Ga₃RhIr₂Mg₃ (P-62m, hexagonal), (10-10) facet, 12.6-Å-thick slab; r2SCAN meta-GGA; E_surf 1.7 J m-2
AlGa₃BAs₅ (Imm2, orthorhombic), (100) facet, 7.7-Å-thick slab; MACE-MPA-0+D3(BJ) (machine-learned potential); E_surf 0.8 J m-2
AuNiY (P2₁/c, monoclinic), (001) facet, 3.4-Å-thick slab; MACE-MPA-0 (machine-learned potential); E_surf 1.3 J m-2
PtMgLiSb (F-43m, cubic), (110) facet, 4.6-Å-thick slab; r2SCAN+rVV10 (remark: doubtful: it includes the strain energy of another functional's geometry); E_surf 0.8 J m-2
ZnK₄Sb₂ (R-3m, rhombohedral), (10-10) facet, 5.1-Å-thick slab; PET-OMat-S+D3(BJ) (machine-learned potential); E_surf 0.3 J m-2
orthorhombic PtSi, (001) facet, 11.8-Å-thick slab; DFT-LDA (remark: doubtful: it includes the strain energy of another functional's geometry); E_surf 1.8 J m-2
Ni2CuAl3 (P4/mmm), (110) surface, 4.1 Å film; r2SCAN meta-GGA; E_surf 1.6 J m-2
Ga8Al3 (C2/m), (100) surface, 4.3 Å film; r2SCAN meta-GGA; E_surf 0.7 J m-2
LaRhIn (P-62m), (10-10) surface, 6.5 Å film; PET-OMat-S (machine-learned potential); E_surf 0.9 J m-2
Zn₂Ni₂Ge (P-3m1, trigonal), (10-10) facet, 6.8-Å-thick slab; MACE-MPA-0 (machine-learned potential); E_surf 1.4 J m-2
CrMo₄Ta₃ (P4/mmm, tetragonal), (110) facet, 11.1-Å-thick slab; SevenNet-0 (machine-learned potential); E_surf 2.5 J m-2
RhIrW₂ (I4/mmm, tetragonal), (100) facet, 5.8-Å-thick slab; r2SCAN+D3(BJ); E_surf 4.1 J m-2
MnPdLaGe₂ (I-4m2, tetragonal), (100) facet, 6.4-Å-thick slab; DFT (PBEsol); E_surf 1.5 J m-2
Ga₁₀PdSr₂ (I4/mmm, tetragonal), (101) facet, 8.6-Å-thick slab; HSE06 hybrid DFT (remark: doubtful: it includes the strain energy of another functional's geometry); E_surf 0.9 J m-2
FeTlBr₃ (Pnma, orthorhombic), (010) facet, 7.6-Å-thick slab; HISS (remark: doubtful: it includes the strain energy of another functional's geometry); E_surf 0.1 J m-2
InGa2Al2Sb5 (Cm), (010) surface, 8.8 Å film; r2SCAN+SOC (remark: doubtful: it includes the strain energy of another functional's geometry); E_surf 0.5 J m-2
RhZrAs (F-43m, cubic), (110) facet, 8.5-Å-thick slab; r2SCAN+rVV10 (remark: doubtful: it includes the strain energy of another functional's geometry); E_surf 2.0 J m-2
PtAu2 (P-3m1), (0001) surface, 14.1 Å film; TM (remark: doubtful: it includes the strain energy of another functional's geometry); E_surf 1.3 J m-2
AuBa₂O₂I (R-3m, rhombohedral), (11-20) facet, 4.3-Å-thick slab; rev-vdW-DF2 (remark: doubtful: it includes the strain energy of another functional's geometry); E_surf 0.5 J m-2
NbTaSc₂Ge₂ (P-4m2, tetragonal), (001) facet, 22.1-Å-thick slab; HSE06 hybrid DFT (remark: doubtful: it includes the strain energy of another functional's geometry); E_surf 1.1 J m-2
MgZnO2 (P4/nmm), (100) surface, 7.5 Å film; DFT-LDA (remark: doubtful: it includes the strain energy of another functional's geometry); E_surf 2.2 J m-2
Pb₂HgBr₄ (C2/m, monoclinic), (001) facet, 7.2-Å-thick slab; SOGGA (remark: doubtful: it includes the strain energy of another functional's geometry); E_surf 0.2 J m-2
orthorhombic RuB₂, (100) facet, 10.0-Å-thick slab; HSE06 hybrid DFT (remark: doubtful: it includes the strain energy of another functional's geometry); E_surf 2.9 J m-2
AgSbS₂ (Pnma, orthorhombic), (100) facet, 9.3-Å-thick slab; PET-OMAD-S (machine-learned potential); E_surf 0.3 J m-2
ZnLaAsN (R3m, rhombohedral), (11-20) facet, 7.9-Å-thick slab; DFT (PBEsol); E_surf 0.8 J m-2
BaPd2Ge (R-3m), (11-20) surface, 8.7 Å film; DFT (PBEsol); E_surf 1.0 J m-2
La4In2O (I4/mmm), (100) surface, 12.2 Å film; MACE-MPA-0 (machine-learned potential); E_surf 0.7 J m-2
Rh₄IrNb₅ (P4/mmm, tetragonal), (110) facet, 4.0-Å-thick slab; DFT (PBEsol); E_surf 2.7 J m-2
Al₉TaTi₂ (C2/m, monoclinic), (100) facet, 13.7-Å-thick slab; DFT (PBEsol); E_surf 1.7 J m-2
AlZnPd₄Zr₂ (P-3m1, trigonal), (10-10) facet, 7.4-Å-thick slab; r2SCAN meta-GGA; E_surf 2.0 J m-2
Ni₂PdPtFe₂ (P4/mmm, tetragonal), (101) facet, 7.7-Å-thick slab; DFT-LDA (remark: doubtful: it includes the strain energy of another functional's geometry); E_surf 2.7 J m-2
Sn₆Co₄Y (I-42m, tetragonal), (001) facet, 4.6-Å-thick slab; r2SCAN meta-GGA; E_surf 1.2 J m-2